{"compound": "CuPt4Ni4", "space_group": "I4/mmm", "system": "+3% (110) biaxial strain", "method": "EAM (force field)", "ΔE vs. the undeformed cell [meV atom⁻¹]": 8.946, "mean in-plane normal stress in the tension-positive convention [GPa]": 3.613}
{"compound": "CrMoSb4", "space_group": "Cm", "system": "+1.2% (001) biaxial strain", "method": "PET-OMat-S (machine-learned potential)", "ΔE vs. the undeformed cell [meV atom⁻¹]": 1.898, "mean in-plane normal stress in the tension-positive convention [GPa]": 1.012}
{"compound": "PtSnS4", "space_group": "P3m1", "system": "-3% biaxial (0001) strain at constant perpendicular cell length", "method": "PET-OMAD-S+D3(BJ) (machine-learned potential)", "ΔE vs. the undeformed cell [meV atom⁻¹]": 24.09, "mean in-plane normal stress in the tension-positive convention [GPa]": -7.214}
{"compound": "AlNi2Hf2As", "space_group": "I-42d", "system": "ε = +2% along [001], all other strain components zero", "method": "r²SCAN", "ΔE vs. the undeformed cell [meV atom⁻¹]": 5.023, "uniaxial tensile stress (negative in compression) [GPa]": 4.702}